First-principles data

formula & case & functional & remark & result \\
\hline
T-phase (P42/nmc) HfO$_2$ (101) film with 6 layers of metal ions and vacuum on both sides & indexed on a 3.6 × 3.6 × 5.2 Å cell, bare, doped with 1 La for Hf and 1 F for O per 45 Å² cell, dopants in the outermost cation layer & LDA on r2SCAN+rVV10 geometries & not checked against measurements; the doped film is only metastable & solution energy (taking up hexagonal La2O3 and HF and giving off monoclinic HfO2 and H2O) -3.031 eV per La; change on doping in the vacuum-level step (face near the dopants minus far face) -0.49 eV \\
a free-standing (101) film of 6 cation layers cut from tetragonal (P42/nmc) Hf0.5Zr0.5O2 & indexed on a 3.6 × 3.6 × 5.2 Å cell, Hf and Zr in alternate planes, bare, doped with 2 La for Hf and 1 O vacancy per 45 Å² cell, dopants in the middle layers & r2SCAN+rVV10 & not checked against measurements; includes the doped film's leaving its phase & solution energy (taking up hexagonal La2O3 and giving off monoclinic HfO2) -0.346 eV per La; magnitude of the change on doping in the vacuum-level step 0.48 eV \\